{"compound": "1T-zirconium(IV) sulfide", "method": "r²SCAN", "formation energy from the elements [eV atom⁻¹]": -1.79, "experimental value": "formation enthalpy -1.99 eV/atom (298 K)"}
{"compound": "Al2SbAs", "space_group": "I-42d", "method": "r2SCAN+rVV10", "conduction-band density of states effective mass [m_e]": 0.82, "hole density-of-states effective mass [m_e]": 0.88, "closest approach in energy of the next band to the lowest conduction band in the vicinity of the CBM [eV]": 0.00, "lightest principal electron mass [m_e]": 0.34, "electron effective mass in the heaviest direction [m_e]": 0.39, "magnitude of the exchange splitting of the conduction band edge [eV]": 0.00}